DFT results

* TiCaSiF2 [P3m1, no. 156]: r2SCAN, of the electrons alone, at long wavelengths birefringence 2.243, refractive index 3.841
* Nb2TiC3 [Immm, no. 71]: r²SCAN spread of the superconducting gap over the Fermi surface in r2SCAN, with any correction for spin-orbit coupling 35 %, London penetration depth without defects in r2SCAN, with any correction for spin-orbit coupling 41 nm, coherence length without defects in r2SCAN, with any correction for spin-orbit coupling 79 nm, product of λ and the phonons' mean square energy in r2SCAN, with any correction for spin-orbit coupling 1324 meV², logarithmic mean energy of the phonons that couple 33.6 meV
* SbTe [R-3m, no. 166]: r2SCAN+D4 net moment 0.00 μB/atom
* AlSbO4 [P21/c]: r²SCAN lattice thermal conductivity in its best direction at 300 K by the Boltzmann equation in r2SCAN 31.87 W/(m K), ratio of the lattice thermal conductivity to the linear expansion at 300 K in r2SCAN 4.77 MW/m
* pyrite platinum diphosphide, temperature: 600, bands: hse06, carriers: electrons, doping: 21: perturbation theory (r2SCAN) electronic permittivity, as AMSET was given it 17.2
* Ac2PbSe [Cmcm]: r2SCAN+rVV10 volume 34.4 Å³/atom
* Mn5HgTl2Rb2Te8 [P2_12_12, no. 18]: r2SCAN+rVV10 shear modulus 10 GPa, Young's modulus 25 GPa
* Rh2PtMnO6 [R3, no. 146]: r2SCAN+U density 8.37 g/cm³, energy above competing phases 102 meV/atom